Simulation summary

Calculations on a tetragonal PbZr$_{0.5}$Ti$_{0.5}$O$_3$(001) film (space group P4mm) between two short-circuited IrO$_2$-terminated SrIrO$_3$(001) electrodes (17 cation planes thick, ending in PbO, ordered alloy, cubic perovskite SrIrO3 strained to fit the film, abrupt single-domain model) with r2SCAN+rVV10 (remark: not checked against measurements; sensitive to spin) yield a normal component of the electric field within the film (negative if directed against the polarisation) of -3.6 MV/cm.
With PBE0-D3(BJ) on r2SCAN+rVV10 geometries, we obtain for one H2 molecule in amorphous porous organosilicate (SiCOH) with a 2:3 molar ratio of methyl groups to silicon (Si$_{27}$C$_{18}$O$_{45}$H$_{54}$ structural model) (at the bottleneck of one simulation cell, centered 2.77 Å from the nearest atom of the unperturbed glass, shortest guest–host contact H···H 2.72 Å) (remark: not checked against measurements; the glass is a bond-switching model; the top is approximate, as no saddle converged) an activation energy for permeation, from the gas phase to the top of the easiest path through the glass of -0.07 eV and a bottleneck energy of the easiest diffusion path through the glass, relative to the most stable site of 0.04 eV.
With detailed balance with unit sticking on RPBE//rev-vdW-DF2, we obtain for N$_2$H$_4$ adsorbed on the Ru(10-11) surface (remark: the same calculation in rev-vdW-DF2 missed its lab check on binding energies) a log10(k$_{des}$/s⁻¹) at 200 °C of 7.7, a log10(k$_{des}$/s⁻¹) at 300 °C of 9.3 and a log10(k$_{des}$/s⁻¹) at 400 °C of 10.4.
Calculations on a surface Al atom (bonded to 3 N, and to C of the adsorbate; 0.1 Å below the adsorbate-free surface's top heavy atom) beside reacted SiMe3Cl (split into C3H9Si (on Al and N) and Cl (on Al)) on bare AlN(10-10) (coverage 1.08 per nm²) with r2SCAN on r2SCAN+rVV10 geometries (remark: other products may be lower) yield a net Bader charge of the aluminum atom in the ground state of 2.39 e and a Bader charge of Al with the core hole (hole charge included) of 2.63 e.
With LC-ωPBE-D3(BJ)/SMD//B3LYP-D4 with no outer waters, we obtain for the aqueous conversion of [Cd(C3H4N2)(OH)(H2O)4]⁺ (octahedral, singlet, ligand bound by 1 ring N, protonated at ring N) to [Cd(C3H4N2)(OH)(H2O)3]⁺ (trigonal bipyramidal, singlet, ligand bound by 1 ring N, protonated at ring N) (balanced by liquid water; ligand, in any protonation state: imidazole) (remark: not checked against measurements) a standard Gibbs energy change at 25 °C of -7.9 kJ/mol.
With r2SCAN, we obtain for an O atom (bonded to 3 Ga; 2.63 Å from the defect) at interstitial H (charge -1; as H on metal; nearest metals Ga at 1.6 Å, Ga at 2.1 Å, Ga at 2.8 Å, Ga at 2.8 Å and Ga at 3.5 Å) in amorphous Ga$_2$O$_3$ (remark: such values missed their lab check; a learned potential made the glass; usually not the lowest form at this charge) a C_Q(¹⁷O) of 6.54 MHz and a η (EFG) of 0.07.
Calculations on w-AlN with 12.5% of the cation sites occupied by Mg and 12.5% by Hf (dopants in every other c-plane only) (relaxed lattice, Al$_{36}$Mg$_6$Hf$_6$N$_{48}$ simulation cell) with r2SCAN+rVV10 (remark: this method missed its lab check) yield an ordinary component of the high-frequency dielectric tensor, E ⊥ c of 4.67 and an ε$_∞$,∥ of 4.84.
With B3LYP-D4/C-PCM with no outer waters, we obtain for [Fe(C$_2$H$_3$N$_3$)(H$_2$O)$_5$]³⁺ dissolved in water (octahedral, sextet, ligand bound by 1 ring N, protonated at ring N; ligand, in any protonation state: 1,2,4-triazole) an iron–ring nitrogen bond length of 2.064 angstrom, a shortest iron–water bond length of 2.022 angstrom and a length of the longest iron–water bond of 2.063 angstrom.
With RPBE on r2SCAN geometries, we obtain for Rh on Ti's site in amorphous Ti35Al15N50 (mean over sites) (remark: not checked against measurements; a learned potential made the glass; other atoms move most in some hops; some hops don't start from their lowest state; sites were chosen for an easy hop of the host's atom) an E$_m$ into a neighbouring V_Ti of 0.33 eV.
With r2SCAN, we obtain for diffusion of the W self-interstitial along the (114)[1-10] symmetric tilt grain boundary in C11b WSi2 (remark: not checked against measurements) a ΔE$_{seg}$ (reference: same defect in bulk WSi$_2$, negative = segregation favored) of -6.05 eV.
With harmonic transition-state theory on r2SCAN+rVV10//rev-vdW-DF2, we obtain for the reaction Al(CH3)2* + MoO2Br2* → Al(CH3)2Br* + MoO2Br* on Mo(111) (remark: the same calculation in rev-vdW-DF2 missed its lab check on barriers; the barrier may be too low, as DFT didn't follow the whole path) a log10 of the forward rate coefficient in s⁻¹ per surface site at 200 °C, for unit coverages of the reactants of 5.0, a log10 of the forward rate coefficient in s⁻¹ per surface site at 300 °C, for unit coverages of the reactants of 6.2, a log10 of the forward rate coefficient in s⁻¹ per surface site at 400 °C, for unit coverages of the reactants of 7.1 and a base-10 logarithm of the per-site reverse rate constant in s⁻¹ at 300 °C and unit coverages of 3.1.
Calculations on a single gas-phase pair of neutral Be and Os atoms (head-on impact, CM-frame energies, lowest electronic state obtained) with scalar-relativistic PBE0 (remark: not checked against measurements; lacks spin-orbit coupling, which matters here) yield a minimum interatomic separation R$_{min}$ in a collision at 1 eV of 1.508 angstrom, a minimum interatomic separation R$_{min}$ in a collision at 3 eV of 1.422 angstrom, a minimum interatomic separation R$_{min}$ in a collision at 10 eV of 1.252 angstrom, a minimum interatomic separation R$_{min}$ in a collision at 30 eV of 1.031 angstrom and a minimum interatomic separation R$_{min}$ in a collision at 100 eV of 0.788 angstrom.